{"formula": "K2AlCl4F", "sg": "P4/mmm", "xc": "r2SCAN+rVV10", "splitting of the top two valence bands [eV]": 0.43}
{"formula": "Tl2BeSnF6", "sg": "P1, no. 1", "xc": "r2SCAN shifted to the HSE06 gap", "RI (long-wavelength limit)": 1.79, "high-frequency dielectric constant ε∞": 3.20, "n at 589 nm": 1.84, "static electronic birefringence": 0.069, "refractive-index anisotropy at 589 nm": 0.083, "Abbe value": 22}
{"formula": "Mn2Ir9Zn", "sg": "P4/mmm, no. 123", "xc": "DFT (r2SCAN)", "electronic DOS at the Fermi energy [per eV per atom]": 1.03}
{"formula": "LaPtBi2", "sg": "P4/nmm, no. 129", "xc": "r2SCAN+rVV10", "spectral position of the reflectivity minimum [nm]": 480, "reflectance at the local minimum of the reflection spectrum [%]": 42}
{"formula": "LiCoP2O7", "sg": "P1, no. 1", "xc": "r2SCAN+U", "VB1–VB2 splitting in the spin channel of the VBM [eV]": 0.07}
{"formula": "Sr2CaPbSe4", "sg": "P2/m, no. 10", "xc": "r2SCAN shifted to the HSE06 gap with spin–orbit coupling", "RI at 589 nm (along a)": 2.72, "refractive index along c* at a wavelength of 589 nm": 2.77, "nb(589 nm)": 2.80}
{"formula": "KAgCO3 (potassium silver carbonate)", "sg": "Ibca, no. 73", "xc": "DFT (r2SCAN)", "Vzz at the K nucleus [×10²¹ V/m²]": 0.95, "asymmetry parameter of the electric field gradient at K": 0.41, "magnitude of the K quadrupole coupling constant [MHz]": 1.39, "maximum potassium nuclear quadrupole resonance (NQR) frequency [MHz]": 0.713, "Vzz at the Ag nucleus [×10²¹ V/m²]": -18.0, "asymmetry parameter of the electric field gradient at Ag": 0.00}
{"formula": "LaCu4Al", "sg": "Cmmm, no. 65", "xc": "DFT (r2SCAN)", "ρλ figure of merit along the worst transport axis [×10⁻¹⁶ Ω m²]": 16.0}